Q: What does PBE give for CuGaSSe (Cc) (-0.75% biaxial strain in the (001) plane)?
A: The volume per atom is 20.7 Å3/atom.

Q: What does PET-OMat-S+D3(BJ) (machine-learned potential) give for Al3B3N4P2 (Amm2)?
A: The volume per atom is 13.2 Å3/atom.

Task: estimate the PBEsol result for AuCo4In3 (P-6m2).
Answer: volume per atom 16.3 Å3/atom

Q: What does SevenNet-0 (machine-learned potential) give for CoCuAl2 (P4/mmm) (+1.5% uniaxial strain along [100])?
A: The volume per atom is 12.6 Å3/atom.